First-principles data

At the PBEsol level, neutral Te on the Ge site in ordered Sn0.25Ge0.75Te (space group R3m) (32-atom simulation cell, with respect to the elemental phases) (remark: doubtful) shows a formation enthalpy of 0.79 eV. According to PBEsol, BaGe7P12 (space group R-3) has a mean atomic volume of 21.2 Å³/atom.